Calculated properties

r²SCAN gives a two-dimensional crystal of ordered W0.5Mo0.5S1.5Se0.5 (remark: doubtful) an ionization energy of 6.1 eV.

r2SCAN+D3(BJ)-ATM predicts that tetragonal ordered Cd0.5Hg0.5Te(110) (I-42d) (11.5 Å film) has an ionization energy of 5.3 eV.

HSE predicts that the (100) surface of In3Al2PAs4 (Imm2) (8.3 Å film) has an ionization energy of 5.5 eV.

HSE03 predicts that orthorhombic As2 Ga2 In1 Sb1(100) (Imm2) (6.3 Å film) has an ionization energy of 5.0 eV.

DFT-LDA gives tetragonal Be1 Cd1 O2(110) (I-42d) (9.8 Å film) an ionization energy of 6.2 eV.

r2SCAN+rVV10 gives the (010) surface of In3Ga2PAs4 (Cm) (4.2 Å film) an ionization energy of 5.4 eV.

AM05 gives tetragonal Ba1 Bi2 Mg2(101) (I4/mmm) (8.8 Å film) an ionization energy of 4.0 eV.

HISS predicts that Mn_Cr in a sheet of chromium triiodide (CrI3) (1 in 8) has an ionization energy of 6.7 eV.

r²SCAN predicts that orthorhombic Cs2 Mn1 O4 Rb1(100) (Imm2) (9.4 Å film) has an ionization energy of 3.2 eV.

r²SCAN predicts that a sheet of Re2SSeTe2 (P-1) (1 layer) has an ionization energy of 5.1 eV.

r²SCAN predicts that tetragonal Hg3 S4 Sn1(100) (I-42m) (6.0 Å film) has an ionization energy of 6.1 eV.

DFT-LDA predicts that scandium aluminate perovskite(100) (5.2 Å film) has an ionization energy of 6.2 eV.